- SnTi2S5Se (P3m1): SCAN+rVV10 formation enthalpy -1.15 eV/atom
- Al3RhIr2Mg3 (P-62m): r2SCAN formation enthalpy -0.60 eV/atom
- Zn4Se2STe (Pm): r2SCAN+D4 (remark: doubtful: it includes the strain energy of another functional's geometry) formation enthalpy -0.77 eV/atom
- Hg2MgSSe2 (Cmc21): SCAN (remark: doubtful: it includes the strain energy of another functional's geometry) formation enthalpy -0.63 eV/atom
- Pb2Au2ScCa (P-3m1): PET-OMat-S (machine-learned potential) formation enthalpy -0.49 eV/atom
- PtPd5Zr2Sc4 (C2/m): PET-OMat-S (machine-learned potential) formation enthalpy -0.84 eV/atom
- CuMn3Ni4 (Fmm2): PET-OMat-S (machine-learned potential) formation enthalpy 0.03 eV/atom
- Cu3Mg2As (R-3m): r2SCAN formation enthalpy -0.17 eV/atom
- In2LaRbBr6 (R3): r2SCAN formation enthalpy -1.70 eV/atom
- CdZn4S4Te (R3m): PET-MAD-S 1.6 (machine-learned potential) formation enthalpy -0.84 eV/atom
- Zr2SrBaO6 (P-6m2): MACE-MPA-0 (machine-learned potential) formation enthalpy -3.30 eV/atom
- NbTaTi2C4 (P4mm): r2SCAN+SOC formation enthalpy -0.92 eV/atom
- Zr2MoIn (P4/mmm): LDA formation enthalpy -0.28 eV/atom
- K5H4F (R-3m): SevenNet-0 (machine-learned potential) formation enthalpy -0.70 eV/atom
- Ni6TiZr (Cmmm): PET-OMat-S (machine-learned potential) formation enthalpy -0.40 eV/atom
- Al2Cu2NiIrW2 (P-4m2): r2SCAN formation enthalpy -0.01 eV/atom